Computed values

Compound & Space group & System & Method & Remark & Result & measured \\
\hline
Se1 Zn1 & - & diffusion of interstitial Be, +2 charge state & r²SCAN & - & migration barrier for 3D diffusion 1.04 eV & - \\
MgO & Fm-3m & Sc migration by the vacancy mechanism, rock-salt, on Mg's site, paired with a vacancy of Mg, charge -1 & HSE06 & - & migration barrier for 3D diffusion 2.93 eV; highest saddle-point energy for solute jumps 2.93 eV & - \\
rhombohedral LaAlO3 & - & diffusion of interstitial Cu, +1 charge state & RPA+ on r2SCAN's orbitals & this method missed its lab check & activation energy for 3D migration 1.19 eV & - \\
SiO2 & - & Au migration by the interstitial mechanism, α-quartz, charge -1 & HSE06 & this method missed its lab check & diffusion barrier along [0 0 1] 0.40 eV & - \\
Cu & - & migration of the Ge_Cu–Vac_Cu pair & r²SCAN & - & migration barrier for 3D diffusion 0.80 eV; highest saddle-point energy for solute jumps 0.58 eV; Ea for diffusion 1.73 eV; vacancy formation energy 1.18 eV; solute-vacancy binding energy (positive when binding is favorable) 0.25 eV & Cu (phase not stated): activation energy of diffusion 44.76 kcal/mol, or 1.941 eV (single crystal, for Ge, 923 to 1288 K, tracer) \\
corundum Al2O3 & - & diffusion of interstitial Ru, +2 charge state & RPA+ on HSE06's orbitals & At the highest saddle the closed shell isn't the lowest electronic state; this method missed its lab check & diffusion barrier along [0 0 1] 4.73 eV & - \\
Ga1 P1 & - & diffusion of interstitial Zr, neutral, unpaired electrons: 2 & HSE06 & - & activation energy for 3D migration 1.53 eV & - \\
O1 Zn1 & - & diffusion of interstitial Ru, +3 charge state, unpaired electrons: 1 & r²SCAN & The search reached its limit of time before it had tried every likely hop, so a lower path is likelier than usual & migration barrier for 3D diffusion 1.25 eV & - \\
ZrO2 & - & Ar migration by the interstitial mechanism, monoclinic, charge 0 & RPA+ on r2SCAN's orbitals & this method missed its lab check & barrier height for (1 0 0) in-plane migration 2.46 eV & - \\
SiC & P63mc & Pt migration by the interstitial mechanism, 4H, charge +2 & HSE06 & - & migration energy for two-dimensional diffusion in the (0 0 1) plane 1.93 eV & - \\
Ga1 Sb1 & - & diffusion of interstitial C, neutral & r²SCAN & - & activation energy for 3D migration 0.38 eV & - \\
α-quartz GeO2 & - & diffusion of interstitial F, +1 charge state & HSE06 & - & migration energy barrier along the [0 0 1] direction 1.45 eV & - \\